Computed values

Crystal & Symmetry & Method & Remark & Result & observed \\
\hline
C$_{2}$H$_{7}$O$_{8}$PSr & #14 & r2SCAN+rVV10 & - & average Bader volume of Sr 16.2 Å^3; average Bader volume of H 2.3 Å^3; average Bader volume of C 6.5 Å^3; average Bader volume of P 3.5 Å^3; average Bader volume of O 15.8 Å^3 & - \\
silver(I) phosphate & #31 & r2SCAN shifted to the HSE06 gap & - & long-wavelength refractive index 1.98; ε$_{∞}$ 3.91; index of refraction at 589 nm 2.07; birefringence Δn at long wavelengths 0.053; birefringence at 589 nm 0.076; E$_{onset}$ (direct absorption, α = 1/μm) 2.53 eV & Ag3PO4 (cubic H2_1, P-43n): refractive index 1.975 (at 589 nm) \\
Ti3Zn3C & Fd-3m & DFT-r2SCAN & - & minimum Ti–C interatomic distance 2.14 Å; minimum Zn–Zn interatomic distance 2.49 Å & - \\
HoReB4 & Pbam & DFT-r2SCAN & - & bare intraband plasma frequency ħω_p 2.60 eV; smallest principal Drude plasma energy ħω_p 2.05 eV; lowest-energy plasmon 22.06 eV; absorptance averaged over the solar spectrum in the opaque limit 53 %; fraction of daylight transmitted by a 10-nm-thick film 28 %; spectral width of the hyperbolic regime 0.00 eV & - \\
V$_{2}$CrCo & #123 & DFT-r2SCAN & - & shear modulus G 95.9 GPa; E 243 GPa; Poisson coefficient 0.27; crystallographic density D$_{x}$ 7.27 g/cm^3; bulk modulus 173 GPa; elastic anisotropy (universal index) 0.09 & - \\
BaTm$_{2}$ZnO$_{5}$ & #62 & DFT-r2SCAN & - & absolute value of the nuclear quadrupole coupling constant of zinc 14.7 MHz; highest nuclear quadrupole resonance frequency of zinc 4.41 MHz & - \\
C$_{16}$H$_{12}$I$_{2}$MnN$_{8}$ & #15 & r2SCAN+SOC & - & MCA constant 0.078 MJ/m³; magneto-crystalline anisotropy energy E$_{MCA}$ 0.23 meV per magnetic atom; spin magnetization μ₀M 0.12 T & - \\
CsFePaN3 & P21/m & DFT-r2SCAN & - & minimum Fe–N interatomic distance 1.87 Å; minimum Pa–N interatomic distance 2.25 Å; minimum Cs–N interatomic distance 3.23 Å & - \\
Ni$_{3}$CuGe & #63 & DFT-r2SCAN & - & ħω_p 4.99 eV; √⟨v_F²⟩ 4.66 ×10⁵ m/s; ρλ 9.85 ×10⁻¹⁶ Ω m²; minimum plasma energy ħω_p 4.39 eV; ω$_{p}$,max 5.57 eV; ρλ product along the best axis 8.81 ×10⁻¹⁶ Ω m² & - \\
Cs$_{3}$Mn$_{2}$H$_{9}$ & #194 & DFT-r2SCAN & - & 5p-projected electron count per Cs site in the occupied bands 6.0; occupied Cs 5p band center relative to the valence band maximum -8.83 eV; 3d-projected electron count per Mn site in the occupied bands 5.4; occupied Mn 3d band center relative to the valence band maximum -3.11 eV; 1s-projected electron count per H site in the occupied bands 1.4; occupied H 1s band center relative to the valence band maximum -3.15 eV & - \\
CsRbPbCl$_{4}$ & #107 & r2SCAN shifted to the HSE06 gap+SOC & - & index of refraction at 589 nm for light polarized perpendicular to the c-axis 1.97; refractive index along the c axis at 589 nm 1.82 & - \\
La$_{4}$Ag & #139 & DFT-r2SCAN & metallic, and in good metals electrons carry most of the heat & bulk-to-shear modulus ratio 1.65; speed of sound (longitudinal) 3.07 km/s; shear sound velocity 1.78 km/s; Debye sound velocity v$_{D}$ 1.97 km/s; T$_{Debye}$ 180 K; minimal lattice thermal conductivity (k$_{min}$) 0.35 W/m-K & - \\
K2Hg3Ge2S8 & C2 & r2SCAN+rVV10 & - & effective hole mass 18° away from the [10$\bar{1}$] direction 0.62 m₀; effective mass of holes in the b direction 0.97 m₀; effective hole mass 18° away from the [101] direction 1.2 m₀ & - \\
Cu$_{2}$MgF$_{6}$ & #58 & r2SCAN shifted to the HSE06 gap & - & long-wavelength refractive index 1.49; ε$_{∞}$ 2.21; index of refraction at 589 nm 1.50; birefringence Δn at long wavelengths 0.034; birefringence at 589 nm 0.033; Abbe value 43 & - \\
Ag3In2(PO4)3 & C2/c & DFT-r2SCAN & - & hole effective mass at 27° from the normal to the ab plane 6.7 m₀; effective hole mass 5° away from the [10$\bar{1}$] direction 19 m₀ & - \\
Sc$_{8}$GeP$_{3}$Te$_{4}$ & #166 & DFT-r2SCAN & - & electronic DOS at the Fermi energy 0.40 per eV per atom & - \\
CsHSO4 & P21/m & DFT-r2SCAN & - & bulk modulus B$_{0}$ 19 GPa & - \\
Eu$_{2}$SeBr$_{2}$ & #164 & r2SCAN+rVV10 & - & minimum Eu–Br interatomic distance 3.00 Å; minimum Eu–Se interatomic distance 3.07 Å & - \\
Sc2Ir5AlB2 & P4/mbm & DFT-r2SCAN & - & interband imaginary permittivity ε″ at 0.5 eV 41; interband imaginary permittivity ε″ at 0.75 eV 19; interband imaginary permittivity ε″ at 1 eV 17; interband imaginary permittivity ε″ at 1.25 eV 22; interband imaginary permittivity ε″ at 1.5 eV 20; interband imaginary permittivity ε″ at 2 eV 19 & - \\
AgSb2TeS3 & R-3m & r2SCAN+rVV10 & - & interband imaginary permittivity ε″ at 0.5 eV 16; interband imaginary permittivity ε″ at 0.75 eV 6.0; interband imaginary permittivity ε″ at 1 eV 2.2; interband imaginary permittivity ε″ at 1.25 eV 2.5; interband imaginary permittivity ε″ at 1.5 eV 2.9; interband imaginary permittivity ε″ at 2 eV 7.3 & - \\
Sn$_{3}$S$_{2}$Cl$_{2}$ & #12 & DFT-HSE06 & - & calculated energy gap 1.34 eV & - \\
SrFeGe2 & P21/m & DFT-r2SCAN & - & stiffness coefficient c$_{11}$ 104 GPa; stiffness coefficient c$_{12}$ 41.6 GPa; stiffness coefficient c$_{13}$ 38.8 GPa; stiffness coefficient c$_{22}$ 102 GPa; stiffness coefficient c$_{23}$ 53.4 GPa; stiffness coefficient c$_{33}$ 90.5 GPa & - \\
Na$_{3}$PaGe$_{2}$Te$_{6}$ & #12 & r2SCAN+rVV10 & - & electric field gradient V$_{zz}$ at Pa 11.2 ×10²¹ V/m²; EFG asymmetry (Pa) 0.01; electric field gradient V$_{zz}$ at Ge -1.43 ×10²¹ V/m²; EFG asymmetry (Ge) 0.01; absolute value of the nuclear quadrupole coupling constant of germanium 6.77 MHz; highest nuclear quadrupole resonance frequency of germanium 1.13 MHz & - \\
RbTaSBr$_{4}$ & #5 & r2SCAN+SOC & - & magnitude of the valence-band spin splitting 28 meV; spin-splitting energy ΔE (CB) 20 meV; conduction-band spin-splitting constant α 0.18 eV Å & - \\
Ag$_{2}$BeGeSe$_{4}$ & #82 & DFT-r2SCAN & - & stiffness coefficient c$_{16}$ -0.2 GPa & - \\
ScHf$_{4}$Rh$_{5}$ & #123 & DFT-r2SCAN & elastically unstable & stiffness coefficient c$_{11}$ 171 GPa; stiffness coefficient c$_{12}$ 177 GPa; stiffness coefficient c$_{13}$ 171 GPa; stiffness coefficient c$_{33}$ 190 GPa; stiffness coefficient c$_{44}$ 57.8 GPa; stiffness coefficient c$_{66}$ 56.9 GPa & - \\
GdC$_{6}$N$_{9}$ & #63 & DFT-r2SCAN & - & μ_0M_s 0.36 T & - \\
NaNdS2 & R-3m & DFT-r2SCAN & - & energy separation between the two highest valence bands 0.00 eV & - \\
La$_{5}$Rh$_{2}$Ge & #140 & DFT-r2SCAN & - & ΔE$_{f}$ -0.71 eV per atom & - \\
C11H10AgN3O3 & P2/c & r2SCAN+rVV10 & - & crystallographic density D$_{x}$ 2.08 g/cm^3 & - \\
YTiAl$_{4}$ & #216 & DFT-r2SCAN & - & Y 4d projected DOS at the Fermi level (states/eV per Y atom) 0.52; Ti 3d projected DOS at the Fermi level (states/eV per Ti atom) 0.66; Al 3p projected DOS at the Fermi level (states/eV per Al atom) 0.16 & - \\
Sc8Te & I4/mmm & DFT-r2SCAN & - & 3d-projected electron count per Sc site in the occupied bands 1.9; barycentre of the filled part of the Sc 3d band referenced to the Fermi energy -0.92 eV; 5s-projected electron count per Te site in the occupied bands 1.7; barycentre of the filled part of the Te 5s band referenced to the Fermi energy -12.88 eV; 5p-projected electron count per Te site in the occupied bands 4.6; barycentre of the filled part of the Te 5p band referenced to the Fermi energy -4.80 eV & - \\